crystal, space group, method, calculated least direct gap by G0W0 with spin-orbit coupling [eV], calculated excess of the least direct gap over the band gap by G0W0 with spin-orbit coupling [eV]
Tl2MgSe2, R-3m, G₀W₀@r²SCAN (with r²SCAN's spin-orbit coupling added), 1.86, 0.92
Mg4ZnS5, I-4, G₀W₀@r²SCAN (with r²SCAN's spin-orbit coupling added), 5.09, 0.00
tetragonal Zn2TiO4, -, G₀W₀@r²SCAN (with r²SCAN's spin-orbit coupling added), 4.57, 0.00
Pb9As4S15, R3m, G₀W₀@r²SCAN (with r²SCAN's spin-orbit coupling added), 2.23, 0.19
BiTaO4, P-1, G₀W₀@r²SCAN (with r²SCAN's spin-orbit coupling added), 4.16, 0.00
Li2Ca4Si4O13, P-1, G₀W₀@r²SCAN, 7.71, 0.02
Cd4Te3Se, Pmm2, G₀W₀@r²SCAN (with r²SCAN's spin-orbit coupling added), 1.39, 0.00
ZrSnO4, Cmmm, G₀W₀@r²SCAN (with r²SCAN's spin-orbit coupling added), 4.37, 0.00
Zn3TeSe2, Cc, G₀W₀@r²SCAN (with r²SCAN's spin-orbit coupling added), 2.39, 0.00
dehydrated natrolite (Na2Al2Si3O10), C2, G₀W₀@r²SCAN, 8.27, 0.00
ordered W0.5Mo0.5O3, Amm2, G₀W₀@r²SCAN (with r²SCAN's spin-orbit coupling added), 3.07, 0.14
Zn2Sn2Sb3P, C2, G₀W₀@r²SCAN (with r²SCAN's spin-orbit coupling added), 0.44, 0.00